Computed values

Crystal, Case, Theory, Remark, Gibbs energy barrier at 25 °C (largest rise from the reactants or any minimum reached first) [kJ/mol], "Log10 of the Eyring rate per bond in s⁻¹ (25 °C, 1 mol/L of etchant)"
Si–O bond cleavage in Si(OH)3-OSiH3 (a cluster model of SiO2) by F⁻ in aqueous solution, "1 further explicit water, etchant at 1 mol/L, associative path", PBE0-D3(BJ)/SMD//B3LYP-D4, "this method missed its lab check; with so few waters the separated reactants lie too high, so the etchant seems too reactive", 43.4, 5.2
Si–Ge bond oxidation in SiH2F-GeH3 (SiGe model cluster) by aqueous HO2⁻, "3 further explicit waters, etchant at 1 mol/L, multistep oxidation", PBE0-D3(BJ)/SMD//B3LYP-D4, "this method missed its lab check; another path, with a much lower barrier, may be taken instead; ωB97M-V's barriers for Ge and SiGe are far above those from measured etch rates", 24.1, 8.6